According to BLYP, the (100) facet of ZrIrPtZn intermetallic (space group I4̄m2, no. 119) (film thickness 10.2 Å) (remark: doubtful: it includes the strain energy of another functional's geometry) has a surface energy of 1.69 J/m².
According to DFT (PBEsol), the (010) facet of indium gallium aluminum phosphide InGaAlP₃ (space group Cc, no. 9) (film thickness 17.8 Å) has a surface energy of 0.89 J/m².
According to EAM (force field), the (112̄0) facet of NiCu₃ intermetallic (space group P6̄m2, no. 187) (film thickness 5.0 Å) has a surface energy of 2.42 J/m².
According to PET-OMAD-S (machine-learned potential), the (0001) facet of TiZn₃ intermetallic (space group P6₃/mmc, no. 194) (film thickness 10.7 Å) has a surface energy of 1.57 J/m².
According to DFT (PBEsol), the Mg₂SiO₄(001) surface (space group Fddd, no. 70) (film thickness 5.4 Å) has a surface energy of 1.09 J/m².
At the SevenNet-l3i5 (machine-learned potential) level, the Ga₂GeO₅(010) surface (space group Cmcm, no. 63) (film thickness 9.8 Å) shows a surface energy of 0.94 J/m².
According to r2SCAN+SOC, the (101) surface of La3W2N6 (space group I4/mmm) (11.7 Å film) (remark: doubtful: it includes the strain energy of another functional's geometry) has a surface energy of 1.33 J/m².
According to PET-MAD-S 1.6 (machine-learned potential), the (100) facet of CaScPt₂Al intermetallic (space group I4̄m2, no. 119) (film thickness 6.2 Å) has a surface energy of 1.29 J/m².
At the SevenNet-l3i5 (machine-learned potential) level, the L21 MnCo₂Al(110) surface (film thickness 9.9 Å) shows a surface energy of 2.03 J/m².
At the DFT (PBEsol) level, the (001) facet of manganese copper sulfide Mn₄CuS₈ (space group F4̄3m, no. 216) (film thickness 9.2 Å) (remark: not the ground state; doubtful) shows a surface energy of 0.20 J/m².
At the PET-OMAD-S (machine-learned potential) level, the (110) facet of LaCu₂ intermetallic (space group I4₁/amd, no. 141) (film thickness 12.7 Å) shows a surface energy of 0.71 J/m².
According to HISS, the Sr₂Sb₂Te(101) surface (space group I4/mmm, no. 139) (film thickness 16.6 Å) (remark: doubtful: it includes the strain energy of another functional's geometry) has a surface energy of 0.31 J/m².